Ni3N2 (R-3c)
functional: DFT-PBEsol
density of states within about 0.2 eV of the Fermi level: 1.116 states/eV per atom

As5P, sheet
functional: DFT-PBEsol
remark: doubtful: the gap is so narrow that the bands may be inverted
electron effective mass: 0.21 electron masses